Computed values

With DFT (PBEsol), we obtain for c-hafnium dioxide (at 9 GPa) an average electron effective mass of 0.79 m_e. Calculations on cubic AlGe2TaO6 (space group No. 225) with AM05 yield an average electron effective mass of 0.28 m_e.